Computed values

gallium antimonide channel with a Ta0.9La0.1O2.4 dielectric | r²SCAN with hybrid band edges (remark: a learned potential made the glass; this method failed its lab check) | conduction band offset (CBO, the insulator relative to the semiconductor) 1.323 eV | valence band offset (VBO, barrier for holes) 3.733 eV
trigonal zirconium diselenide (0001) covered by hexagonal holmium(0001) | r²SCAN+rVV10 with HSE06 band edges (remark: this method failed a lab check: a barrier's change between two metals on one substrate; 4f levels left out) | Schottky barrier height for electrons 0.15 eV | Schottky barrier height for holes 0.70 eV